DFT-r2SCAN predicts that an O atom (bonded to 2 In, 1 Ga and 1 Zn; 3.67 Å from the defect) at an O vacancy holding one H (charge -1; as H on metal; the missing O was bonded to 2 In and 1 Zn; nearest metals In at 1.8 Å, In at 1.8 Å, Zn at 2.0 Å, Ga at 3.0 Å and Ga at 3.4 Å) in InGaZnO₄ (amorphous, quench rate = 3 K/ps) (remark: such values missed their lab check; a learned potential made the glass; metals trap two of the electrons, and in HSE06 such forms are almost never as stable as charge +1) has a quadrupole coupling C_Q of ¹⁷O of 2.96 MHz and a field-gradient asymmetry η of 0.33.